ZnNi4 in R-3m
functional: r²SCAN
field gradient Vzz (Zn): -3.71 ×10²¹ V/m²
field gradient's asymmetry (Zn): 0.00
quadrupole coupling size (Zn): 11.0 MHz
highest NQR line (Zn): 3.29 MHz

Pb5Ag2Cl12 in C2/m
functional: r2SCAN+rVV10
field gradient Vzz (Ag): -3.09 ×10²¹ V/m²
field gradient's asymmetry (Ag): 0.27

Sc2AlCrS6 in R3
functional: r²SCAN
field gradient Vzz (Al): 0.097 ×10²¹ V/m²
field gradient's asymmetry (Al): 0.00
quadrupole coupling size (Al): 0.343 MHz
highest NQR line (Al): 0.103 MHz
field gradient Vzz (Cr): -0.51 ×10²¹ V/m²
field gradient's asymmetry (Cr): 0.00

Ni2ZrSc3 in Pmc21
functional: r²SCAN
field gradient Vzz (Zr): 2.78 ×10²¹ V/m²
field gradient's asymmetry (Zr): 1
quadrupole coupling size (Zr): 11.8 MHz
highest NQR line (Zr): 3.14 MHz

Sc3SbTe3 in I4132
functional: r2SCAN+rVV10
field gradient Vzz (Sc): -1.27 ×10²¹ V/m²
field gradient's asymmetry (Sc): 0.26
quadrupole coupling size (Sc): 6.78 MHz
highest NQR line (Sc): 1.44 MHz
field gradient Vzz (Sb): 0.27 ×10²¹ V/m²
field gradient's asymmetry (Sb): 0.00

CsLuFeSe3 in P21/m
functional: r2SCAN+rVV10
field gradient Vzz (Cs): -7.98 ×10²¹ V/m²
field gradient's asymmetry (Cs): 0.62
quadrupole coupling size (Cs): 0.662 MHz
highest NQR line (Cs): 0.136 MHz
field gradient Vzz (Lu): 3.54 ×10²¹ V/m²
field gradient's asymmetry (Lu): 0.30

LiBaVF6 in C2
functional: r2SCAN+U
field gradient Vzz (Li): 0.029 ×10²¹ V/m²
field gradient's asymmetry (Li): 0.82
quadrupole coupling size (Li): 0.028 MHz
highest NQR line (Li): 0.016 MHz
field gradient Vzz (Ba): -8.23 ×10²¹ V/m²
field gradient's asymmetry (Ba): 0.12

SnLa3LiS7 in P63
functional: r²SCAN
field gradient Vzz (Li): 0.00 ×10²¹ V/m²
field gradient Vzz (La): -9.19 ×10²¹ V/m²
field gradient's asymmetry (La): 0.94
quadrupole coupling size (La): 45.8 MHz
highest NQR line (La): 8.88 MHz
field gradient Vzz (Sn): -3.45 ×10²¹ V/m²

Y2RuZn in P4/mmm
functional: r²SCAN
field gradient Vzz (Y): 0.29 ×10²¹ V/m²
field gradient's asymmetry (Y): 0.00
field gradient Vzz (Ru): 3.55 ×10²¹ V/m²
field gradient's asymmetry (Ru): 0.00
quadrupole coupling size (Ru): 39.5 MHz
highest NQR line (Ru): 11.9 MHz

La6Bi2Sb3Te in C2/m
functional: r2SCAN+rVV10
field gradient Vzz (Bi): 1.69 ×10²¹ V/m²
field gradient's asymmetry (Bi): 0.23
quadrupole coupling size (Bi): 17.2 MHz
highest NQR line (Bi): 2.86 MHz
field gradient Vzz (Te): -1.49 ×10²¹ V/m²
field gradient's asymmetry (Te): 0.90

GaNi2Ge in P21
functional: r²SCAN
field gradient Vzz (Ga): -5.04 ×10²¹ V/m²
field gradient's asymmetry (Ga): 0.12
quadrupole coupling size (Ga): 20.8 MHz
highest NQR line (Ga): 10.4 MHz
field gradient Vzz (Ge): -7.22 ×10²¹ V/m²
field gradient's asymmetry (Ge): 0.18

GaZrH in Pnma
functional: r²SCAN
field gradient Vzz (Zr): -1.74 ×10²¹ V/m²
field gradient's asymmetry (Zr): 0.91
quadrupole coupling size (Zr): 7.40 MHz
highest NQR line (Zr): 1.99 MHz
field gradient Vzz (Ga): 2.14 ×10²¹ V/m²
field gradient's asymmetry (Ga): 0.69

ZrMoCr in Imma
functional: r²SCAN
field gradient Vzz (Zr): -1.38 ×10²¹ V/m²
field gradient's asymmetry (Zr): 0.48
quadrupole coupling size (Zr): 5.86 MHz
highest NQR line (Zr): 1.69 MHz
field gradient Vzz (Mo): 6.14 ×10²¹ V/m²
field gradient's asymmetry (Mo): 0.60

RhCsP2S7 in C2
functional: r2SCAN+rVV10
field gradient Vzz (Cs): 7.54 ×10²¹ V/m²
field gradient's asymmetry (Cs): 0.59
quadrupole coupling size (Cs): 0.625 MHz
highest NQR line (Cs): 0.129 MHz
field gradient Vzz (Rh): 2.41 ×10²¹ V/m²
field gradient's asymmetry (Rh): 0.18

bayerite AlO3H3
functional: r2SCAN+rVV10
field gradient Vzz (Al): -0.41 ×10²¹ V/m²
field gradient's asymmetry (Al): 0.78
quadrupole coupling size (Al): 1.44 MHz
highest NQR line (Al): 0.394 MHz

C10H10Br2Cl6N2Sn in P21/c
functional: r2SCAN+rVV10
field gradient Vzz (Br): 82.1 ×10²¹ V/m²
field gradient's asymmetry (Br): 0.15
quadrupole coupling size (Br): 613 MHz
highest NQR line (Br): 308 MHz